At the PBE level, a freestanding sheet of BiSbSnTe₄ (-1.5% equibiaxial in-plane strain) shows a directional harmonic mean hole mass ⟨1/mh*⟩⁻¹ of 0.176 m₀, an E_strained − E_unstrained of 3.241 meV/atom and a mean in-plane 2D stress (positive = tensile) of -1.481 N/m.